DFT results

compound, system, functional, remark, stable charge state q at E_F = E_V (amorphous Al2O3) [e], stable charge state with the Fermi level at the conduction band minimum of a-Al2O3 [e]
O vacancy with added H and F near the interface of amorphous Al2O3 on amorphous SiO2, "z = 1.2 Å into amorphous Al2O3, with z = 0 at interface 1", TASK, one site in one model; shallow levels aren't counted; includes a wider rearrangement of the stack, 2, 0.00